Computed values

According to GGA-PBEsol, BeMg₂ZnTe₄ (space group P4̄2m) has a bulk modulus B0 of 45 GPa. According to HISS, TaNbBi₂O₁₀ (space group Amm2) has a calculated minimum direct band gap of 4.201 eV, a GH of 24.75 GPa, a Young's modulus (Voigt–Reuss–Hill average) of 67.20 GPa, a νH of 0.358, a longitudinal acoustic velocity (polycrystalline average) of 4.432 km s⁻¹ and a shear sound speed (polycrystalline) of 2.086 km s⁻¹. According to GGA-PBEsol, AgMgCuSe₂ (space group P2/c) has a lowest optical-branch frequency at the BZ center (negative for an imaginary mode) of -27.97 cm⁻¹. At the rVV10 level, Bi₄As₂Se₃ (space group P3̄m1) (remark: doubtful: the gap is so narrow that the bands may be crossed or inverted) shows a calculated energy band gap of 0.08 eV. According to GGA-PBEsol, Ge4Si3C (space group Pm) (-3.6% biaxial strain in the (100) plane, other dimensions held) has a lowest optical-branch frequency at the BZ center (negative for an imaginary mode) of 34.04 cm⁻¹. At the r²SCAN level, OsRuAs₄ (space group P2/m) shows a lowest optical-branch frequency at the BZ center (negative for an imaginary mode) of 137.9 cm⁻¹, a mean κ_lat (T = 300 K) of 28.87 W/mK and an average lattice thermal conductivity of the isotopically pure crystal at room temperature of 30.38 W/mK. According to LDA, Ag₂Li₂SrP₂ (space group R3̄m) has a mean atomic volume of 17.4 Å³ per atom. According to MACE-MPA-0 (machine-learned potential), ScIrSn (space group F4̄3m) has a longitudinal acoustic velocity (polycrystalline average) of 3.839 km s⁻¹, a shear sound speed (polycrystalline) of 1.770 km s⁻¹ and a Debye temperature from elastic constants of 213.7 K. At the r²SCAN level, LaNiO4 (space group P-1) (remark: without LO-TO splitting) shows a maximum zone-center phonon frequency (no LO-TO splitting) of 850 cm⁻¹. At the LDA level, TiV₂CN₂ (space group P3̄m1) shows a density of states within about 0.2 eV of the Fermi energy of 0.629 states/eV per atom. At the GGA-PBEsol level, Pd2CuSn4 (space group R-3m) (-0.8% biaxial strain in the (10-10) plane) shows a mean atomic volume of 20.3 Å³ per atom. According to SOGGA, KPH₂ (space group Imm2) has a mean atomic volume of 19.4 Å³ per atom. At the LDA level, ordered InAs₀.₅Sb₀.₅ (space group C2/m) shows a density of states within about 0.4 eV of the Fermi energy of 0.497 states/eV per atom. According to r2SCAN+SOC, LiSrP (space group P4/nmm) has a calculated energy band gap of 1.19 eV. According to r²SCAN, Ta₃Cu₂ (space group I4/mmm) (remark: doubtful) has an intraband plasma energy for polarisation parallel to the c axis of 2.576 eV. At the GGA-PBEsol level, YbNi₂Si₂ (space group I4/mmm) shows a mean atomic volume of 14.4 Å³ per atom. At the r2SCAN+D3(BJ)-ATM level, Zn₂Sn₃O₈ (space group C2/m) shows a calculated energy band gap of 2.11 eV. According to PET-OMat-S (machine-learned potential), Sr4SeTe3 (space group Cmmm) has a mean atomic volume of 36.3 Å³ per atom. At the rev-vdW-DF2 level, RbRhS2 (space group R3m) shows an orientationally averaged effective hole mass (harmonic average) of 1.283 m₀. At the GGA-PBEsol level, NbRuMo₄ (space group Cmmm) shows an electrical resistivity at 300 K of 21.7 micro-ohm cm. According to r²SCAN, WRuAg₂ (space group Cmcm) has an E_f of 0.54 eV atom⁻¹. According to HSE06, Cu₂HfS₃ (space group C2/m) has an a-axis lattice constant of 18.34 Å, a b lattice parameter of 3.747 Å, a unit-cell parameter c of 6.741 Å, a ρ of 5.789 g/cm^3, an avg. NN distance rNN of 2.292 Å and a conventional unit cell angle β of 95.67 degrees. At the GGA-PBEsol level, Ga₃AlBP₅ (space group R3m) (-1.5% [112̄0] uniaxial strain) shows a lowest optical-branch frequency at the BZ center (negative for an imaginary mode) of 59.25 cm⁻¹. According to GGA-PBEsol, BaRhSi₂ (space group R3̄m) has an E_f of -0.69 eV atom⁻¹. According to GGA-PBEsol, Y₂ZnAl₃ (space group P3m1) has an in-plane ρ0 × λ (⊥ c) of 18.11 10⁻¹⁶ Ω m², a ρ0 × λ (∥ c) of 31.86 10⁻¹⁶ Ω m², a νH of 0.188, a longitudinal acoustic velocity (polycrystalline average) of 6.039 km s⁻¹, a shear sound speed (polycrystalline) of 3.742 km s⁻¹ and a Debye temperature from elastic constants of 450.7 K. At the GGA-PBEsol level, Rb₂CdCl₂Br₂ (space group I4/mmm) shows a mean atomic volume of 32.5 Å³ per atom. According to r²SCAN, Ga₇N₃As₄ (space group R3) has an effective mass of electrons of 0.07 m₀. At the HSE06 level, SrSiF6 (space group Fm-3m) shows a calculated energy band gap of 9.32 eV. According to r²SCAN, Mo₅Ru₃ (space group Cmmm) has a calculated energy band gap of 0.00 eV. According to r²SCAN, MgScGaS₄ (space group Imma) has a ρ of 3.148 g/cm^3, an avg. NN distance rNN of 2.377 Å, an a-axis lattice constant of 7.341 Å, a b lattice parameter of 7.364 Å, a unit-cell parameter c of 10.43 Å and an average nearest-neighbor distance at the 4-coordinate Ga site of 2.307 Å. According to GGA-PBEsol, Al₃NAs₂ (space group P3m1) has a lowest optical-branch frequency at the BZ center (negative for an imaginary mode) of 44.16 cm⁻¹. According to HSE06, Ca₃NP (space group P6₃/mmc) has an E_f of -0.95 eV atom⁻¹.